According to r²SCAN+rVV10, the band of the bend of OH bonded to Si (mixed with the Si-O stretch of OH bonded to Si; the lower in wavenumber of 2 such; 3 modes per cell) at the reacting site after the step O-H* + HfCl4 → O-HfCl3* + HCl on SiO₂ (amorphous, surface OH: 4.1 nm⁻²) (A_cell = 1.5 nm²) (remark: one small patch, and a learned potential made the glass; the product may have lower forms) has a contribution of the assigned motion to the band of 58 %. According to r²SCAN+rVV10, the band of the skeletal bend at C bonded to two C, N and two W (mixed with the skeletal bend at CH bonded to two C and two W; skeletal bend at CH bonded to two C and W; the highest in wavenumber of 3 such; one mode per cell) at the reacting site after the step aniline → NHPh* + H* (aniline dissociates at a bond to H) on W(110) (clean) (A_cell = 1.1 nm²) (remark: the product may have lower forms) has a contribution of the assigned motion to the band of 22 %. According to r²SCAN+rVV10, the band of the bend of OH bonded to two Hf (mixed with the symmetric Hf-O stretch of OH bonded to two Hf; the 7th highest in wavenumber of 7 such; one mode per cell) at the reacting site after the step O-HfCl3* + H2O → O-HfCl2(OH)* + HCl (earlier: HfCl4 binds at O-H and loses Cl as HCl) on amorphous HfO2 with 6.7 OH per nm² (1.2 nm² cell) (remark: one small patch, and a learned potential made the glass; the product may have lower forms) has a contribution of the assigned motion to the band of 68 %. According to r²SCAN+rVV10, the band of the bend of SiH bonded to B, C and two Si (the higher in wavenumber of 2 such; one mode per cell) at the reacting site after the step BH3(g) → BH2* + H* (at the two atoms of one dimer (bare Si and bare C)) on pristine Si(001)(2×1) (A_cell = 2.4 nm²) (remark: the product may have lower forms) has a contribution of the assigned motion to the band of 75 %. At the r²SCAN+rVV10 level, the band of the rock of CH3 bonded to Si (mixed with the antisymmetric Si-C stretch of CH3 bonded to Si; the 3rd highest in wavenumber of 3 such; one mode per cell) at the reacting site before the step O-SiMe3* + ZnEt2 → O-ZnEt* + SiMe3Et (earlier: SiMe3(NMe2) binds at O-H and loses NMe2 as HNMe2) on hydroxylated α-Al₂O₃(0001) (15.3 bridging OH/nm²) (A_cell = 1.4 nm²) shows a contribution of the assigned motion to the band of 60 %. At the r²SCAN+rVV10 level, the band of the rock of CH3 bonded to C (mixed with the Mo-N stretch of N bonded to C and Mo; the highest in wavenumber of 4 such; one mode per cell) at the reacting site after the step N-H* + Mo(NtBu)2(NMe2)2 → N-Mo(NtBu)2(NMe2)* + HNMe2 on β-Si3N4(0001) with 6.0 NH2 and 6.0 NH per nm² (1.5 nm² cell) (remark: the product may have lower forms) shows a contribution of the assigned motion to the band of 61 %.